First-principles data

Q: What does LDA give for ordered In0.5Al0.5N (P3m1)?
A: The average volume per atom is 12.7 Å^3/atom.

Q: What does PBEsol give for Cu1 Li2 Na1 O2 (I4mm)?
A: The average volume per atom is 11.6 Å^3/atom.